Simulation summary

compound & symmetry & method & result & experimental value \\
\hline
Heusler SnMnRh$_{2}$ & Fm-3m, No. 225 & DFT (PBE) & magnetic moment 1.20 μB per atom & saturation moment per atom = 0.775 μB (L21, spontaneous magnetisation at 4.2 or 5 K) \\
PbCdMg$_{4}$ & Amm2, No. 38 & r2SCAN meta-GGA & crystallographic density D$_{x}$ 5.02 g/cm³; energy above the convex hull of competing phases 79 meV/atom; E$_{coh}$ 1.84 eV atom⁻¹; DOS(E$_{F}$) 0.363 per eV per atom & - \\
CuZnO$_{3}$H$_{3}$Cl & P2$_{1}$/m, No. 11 & r2SCAN+rVV10 & theoretical direct band gap 1.91 eV & - \\
Be$_{2}$AcYbSi$_{2}$ & P6$_{3}$/mmc, No. 194 & r2SCAN meta-GGA & magnetic moment 0.13 μB per atom & - \\
Al$_{3}$LuSe$_{6}$ & P622, No. 177 & HSE06 hybrid DFT & theoretical energy gap 3.67 eV & - \\
β-ThNa$_{2}$F$_{6}$ & - & r2SCAN meta-GGA & cell volume per atom 13.1 Å³ per atom & - \\
EuNiO2 & P4/mmm & r2SCAN meta-GGA & bulk modulus 153 GPa & - \\
ordered CoRh$_{2}$Ga$_{0.5}$Al$_{0.5}$ & R-3m, No. 166 & r2SCAN meta-GGA & maximum local magnetic moment 2.18 μB; J$_{s}$ 0.66 T; modulus of the electron spin polarization P(E$_{F}$) 87 %; ferromagnetic stabilization energy relative to the lowest competing magnetic order 31 meV per magnetic atom & - \\